Calculated properties

clean molybdenum (110) surface, reaction Mo(CO)6 → Mo(CO)5* + CO* at a full inhibitor layer of trimethylamine (bound by NMe3 → C3H8N* + ½ H2; 3.3 per nm²), less one molecule per cell,, cell footprint 1.54 nm² by r²SCAN+rVV10 (remark: not checked against measurements; the inhibitors move aside, over an unknown barrier) -> energy of the adsorbed products relative to the separated reactants -5.07 eV
scission of surface-bound CCN into surface-bound CN and a carbon adatom on Ru(0001) by RPBE//rev-vdW-DF2 (remark: not checked against measurements) -> ΔE_rxn (species adsorbed separately) -0.34 eV